Calculated properties

Crystal & Symmetry & System & Functional & Mean distance to the nearest neighbour [Å] & Distance between the film's outermost nuclei [Å] & Shortest distance between two atoms [Å] \\
\hline
HfPd₂P₂ (hafnium palladium phosphide) & P3̄m1 & (112̄0) facet, 7.8 Å film & r2SCAN & 2.387 & 5.965 & 2.303 \\
Ba2GaSnAs & P21/m & (100) surface, 22.6 Å film & r2SCAN & 2.788 & 20.55 & 2.388 \\
NaKGe₂As₂(112̄0) surface & P3m1 & 5.7 Å film & HSE06 & 2.640 & 5.123 & 2.335 \\
intermetallic Nb₂PtAl₃(101̄0) surface & P6₃/mmc & 4.5 Å film & r2SCAN & 2.563 & 3.149 & 2.510 \\
intermetallic RhPt₃(112̄0) surface & R3̄m & 5.5 Å film & r2SCAN & 2.628 & 3.968 & 2.609 \\
intermetallic HfTa₂Mn₃(110) surface & P4/mmm & 8.6 Å film & r2SCAN & 2.623 & 6.866 & 2.582 \\
intermetallic SrMg₂Rh(001) surface & Cmcm & 12.0 Å film & r2SCAN & 2.794 & 10.88 & 2.662 \\
CuSbS2 & C2/c & (110) surface, 9.8 Å film & PBEsol & 2.299 & 7.957 & 2.186 \\